Simulation summary

monoclinic HfO$_2$, at 6 GPa by RS-DDH → calculated band gap 6.30 eV [observed: HfO2 (monoclinic, P21/c) at ambient pressure: band gap = 5.7 eV]
SmIr$_2$Sn$_2$ (I4/mmm) by PBEsol+SOC → net moment 1.16 μB per atom
MgCd$_2$Zn$_2$Te$_5$ (I$\bar{4}$m2) by vdW-DF3-opt2 → volume 32.1 Å³ per atom
Li$_2$NaTaS$_4$ (P$\bar{4}$2m), +4.5% biaxial strain in the (001) plane, other dimensions held by DFT-PBEsol → energy relative to the unstrained cell 10.64 meV/atom, mean in-plane stress, positive in tension 1.103 GPa
CsVS$_3$ (C222$_1$) by DFT-PBEsol → volume 24.7 Å³ per atom
YSc$_2$AlN$_4$ (R$\bar{3}$m), +1.6% biaxial strain in the (10-10) plane by DFT (r2SCAN) → volume 11.6 Å³ per atom
HfCu$_3$S$_4$ (P$\bar{4}$3m) by DFT (r2SCAN) (remark: doubtful) → resistivity at 300 K 141.3 μΩ cm
RuZn$_2$Pd (Cmmm) by vdW-DF-C09 → density of states within about 0.4 eV of the Fermi level 0.811 states/eV per atom